Calculated properties

Calculations on CuInGeS4 (space group I-4) with LDA yield a formation energy of -0.5 eV per atom. With BEEF-vdW, we obtain for InGeSb (space group Cm) a formation energy of 0.2 eV per atom. With BEEF-vdW, we obtain for Y2PdCd (space group P4/mmm) a formation energy of -0.6 eV per atom. Calculations on Ti3N4 (space group Pnma) with PBEsol (remark: doubtful: two programs disagree under PBEsol) yield a formation energy of -1.5 eV per atom. With r2SCAN, we obtain for PtSnS2Te2 (space group P3m1) (remark: doubtful: it includes the strain energy of another functional's geometry) a formation energy of -0.4 eV per atom. Calculations on zinc-blende BeTe with PET-MAD-S 1.6 (machine-learned potential) yield a formation energy of -0.5 eV per atom. Calculations on ScNbO4 (space group C2/c) with r2SCAN+D3(BJ)-ATM (remark: doubtful: it includes the strain energy of another functional's geometry) yield a formation energy of -3.4 eV per atom. Calculations on Mg3Au4Sn (space group Im-3m) with OFR2 (remark: doubtful: it includes the strain energy of another functional's geometry) yield a formation energy of -0.4 eV per atom.